According to PET-MAD-S 1.6 (machine-learned potential), WMoGeSi₃ (P4mm) (+3.6% biaxial strain in the (001) plane, other dimensions held) has an energy relative to the unstrained cell of 48.11 meV/atom and a mean in-plane stress, positive in tension of 14.59 GPa.
At the MACE-MPA-0 (machine-learned potential) level, rock-salt AgCl (Fm3̄m) (-3% biaxial strain in the (111) plane) shows an energy relative to the unstrained cell of 3.742 meV/atom and a mean in-plane stress, positive in tension of -0.888 GPa.
According to MACE-MPA-0+D3(BJ) (machine-learned potential), CaMgSi₂O₆ diopside (+2% biaxial strain in the (001) plane, other dimensions held) has an energy relative to the unstrained cell of 7.172 meV/atom and a mean in-plane stress, positive in tension of 4.868 GPa.
According to rigid-ion Morse (force field), Ba2ZrTiO6 (Fm-3m) (-1% uniaxial strain along [110]) has an energy relative to the unstrained cell of 1.035 meV/atom and a uniaxial stress, positive in tension of -2.438 GPa.
According to MACE-MPA-0 (machine-learned potential), Mn₃Sn (P6₃/mmc) (+1% biaxial strain in the (0001) plane) has an energy relative to the unstrained cell of 1.734 meV/atom and a mean in-plane stress, positive in tension of 1.535 GPa.
At the rigid-ion Morse (force field) level, SnSi₂O₆ (C2) (+1.2% biaxial strain in the (100) plane) (remark: doubtful: it relaxed to a cell whose proportions differ from the given one's by over 8%) shows an energy relative to the unstrained cell of 0.602 meV/atom and a mean in-plane stress, positive in tension of 0.533 GPa.
At the PET-OMAD-S (machine-learned potential) level, a 2D form of MoReS₄ (+1.6% biaxial strain in its plane) shows an energy relative to the unstrained cell of 5.441 meV/atom and a mean in-plane stress, positive in tension of 1.911 N/m.
At the PBEsol level, rutile (TiO₂) (-1.5% biaxial strain in the (001) plane) shows an energy relative to the unstrained cell of 6.053 meV/atom and a mean in-plane stress, positive in tension of -5.829 GPa.
At the SevenNet-l3i5 (machine-learned potential) level, Pb₂GaSbO₆ (P4/mmm) (+0.75% uniaxial strain along [110]) shows an energy relative to the unstrained cell of 0.512 meV/atom and a uniaxial stress, positive in tension of 1.689 GPa.
According to r2SCAN, a 2D form of MnFeBr₄ (+1% uniaxial strain in its plane, at right angles to a shortest lattice vector) (remark: doubtful: it includes the strain energy of another functional's geometry) has an energy relative to the unstrained cell of -1.284 meV/atom.
At the SevenNet-l3i5 (machine-learned potential) level, Al₇P₃As₄ (C2) (-1% biaxial strain in the (001) plane) shows an energy relative to the unstrained cell of 1.701 meV/atom and a mean in-plane stress, positive in tension of -1.237 GPa.
At the SevenNet-l3i5 (machine-learned potential) level, GeSi₃ (Cm) (-0.5% uniaxial strain along [100]) shows an energy relative to the unstrained cell of 0.185 meV/atom and a uniaxial stress, positive in tension of -0.568 GPa.
At the PBE level, HgZnSe₂ (R3m) (+0.8% biaxial strain in the (11-20) plane) shows an energy relative to the unstrained cell of 0.699 meV/atom and a mean in-plane stress, positive in tension of 0.663 GPa.
At the r2SCAN level, InAlGa₂N₃P (Pm) (-3% biaxial strain in the (001) plane, other dimensions held) shows an energy relative to the unstrained cell of 29.56 meV/atom and a mean in-plane stress, positive in tension of -11.79 GPa.
At the EAM (force field) level, tetrataenite (FeNi) (+2% biaxial strain in the (001) plane) shows an energy relative to the unstrained cell of 3.483 meV/atom and a mean in-plane stress, positive in tension of 2.429 GPa.
According to MACE-MPA-0 (machine-learned potential), InGaAl₂O₆ (R3) (-1.2% biaxial strain in the (0001) plane) has an energy relative to the unstrained cell of 4.097 meV/atom and a mean in-plane stress, positive in tension of -5.600 GPa.